[PBE] Gd1 O2 S1 Ti1 (P4/mmm): net magnetization = 1.3 μB/atom
[PBE] NaLaFeTaO6 (F-43m), at 6 GPa: net magnetization = 0.1 μB/atom
[PBE] Al1 Bi2 Fe1 O6 (C2/m), at 8 GPa (remark: doubtful): net magnetization = 0.2 μB/atom
[PBE+U] Ag9 Gd11 Ni4 (Cmmm): net magnetization = 3.4 μB/atom
[LDA] Ag1 Bi1 Eu1 (P6₃/mmc), +3% biaxial strain in the (0001) plane: net magnetization = 2.3 μB/atom
[PBEsol] Nb1 O4 V1 (Cmmm), +1% biaxial strain in the (010) plane: net magnetization = 0.3 μB/atom
[r2SCAN] MnFeCo2Ni4 (Pmm2): net magnetization = 1.6 μB/atom
[PBE] Mn3O4 (I41/amd), -2.25% uniaxial strain along [001], other dimensions held (remark: not the ground state): net magnetization = 1.9 μB/atom; vs experiment: unstrained Mn3O4 (I41/amd): saturation moment per atom = 0.267 μB (in a field of 10 kOe)
[PBEsol] La1 Pr1 Si4 Zn6 (P6/mmm), -2.4% biaxial strain in the (0001) plane: net magnetization = 0.2 μB/atom
[PBEsol] C14 ZrMn2 (P63/mmc), +1.5% uniaxial strain along [11-20]: net magnetization = 0.3 μB/atom
[r2SCAN] wurtzite manganese mononitride, +1% biaxial strain in the (0001) plane: net magnetization = 1.1 μB/atom
[PBE] In1 Mn1 Ni2 (Fm3̄m), -2.4% biaxial strain in the (001) plane: net magnetization = 1.1 μB/atom; vs experiment: unstrained In1 Mn1 Ni2 (L2_1, Fm-3m): saturation moment per atom = 1.11 μB
[PBE] Co1 Fe2 Ni1 Pd2 (Amm2), +3% uniaxial strain along [010], other dimensions held: net magnetization = 1.5 μB/atom
[PBE] Ni3Fe (Fm-3m): net magnetization = 1.1 μB/atom; vs experiment: Ni3Fe (Cu3Au type, Pm-3m): saturation moment per atom = 1.2 μB (0 K, ordered state)
[LDA] nickel hexathiohypodiphosphate, nanosheet (remark: not the ground state): net magnetization = 0.0 μB/atom
[PBE0] Cd1 Cl4 Ni1 (C2/m), +2.4% uniaxial strain along [010], other dimensions held: net magnetization = 0.3 μB/atom